α-quartz silicon dioxide (space group #154), pair made of S incorporated on the O sublattice and Zr incorporated on the Si sublattice, total magnetic moment 0 μB for q = +2 and 1 μB for q = +1, metastable configuration at q = +2; r²SCAN (remark: it has rearranged away from the named sites; one vibration describes it poorly; from an extrapolated curve; such barriers missed their lab check, and real ones can be far lower); classical capture barrier from the configuration-coordinate curves (electron capture at charge +2): 1.81 eV
2H-aluminum nitride, W incorporated on the Al sublattice, overall spin moment 4 μB when the defect charge is -1, 5 μB when it is -2; HISS (remark: the carrier changes its orbital on the way; such barriers missed their lab check, and real ones can be far lower); classical capture barrier from the configuration-coordinate curves (electron capture at charge -1): 0.00 eV; Marcus capture barrier (electron capture at charge -1): 0.01 eV